r²SCAN+rVV10 run on LiScSe2 [R-3m, rhombohedral] finished: formation energy per atom = -1.8 eV/atom
DFT (r2SCAN) run on CuHf8C4S8 [P3m1, trigonal] finished: ρ = 8.00 g/cc, formation energy ΔEcp relative to the most competing phases = 75 meV atom⁻¹, cohesive energy per atom = 6.59 eV/atom, DOS at the Fermi level = 0.16 per eV per atom
DFT (r2SCAN) run on tulameenite (FePt2Cu), (111) face (remark: on (111), next to Pt) finished: final-state energy for H2 dissociation onto adjacent sites (r2SCAN) = -0.97 eV
HSE06, as a correction to r²SCAN run on (011)-oriented Ba3PO2N2H surface [Pnma, orthorhombic] (remark: about 0.4 eV less on a face of like energy) finished: E_vac − EC (HSE06) = -0.51 eV, HSE06 ionization potential of the most stable surface = 3.02 eV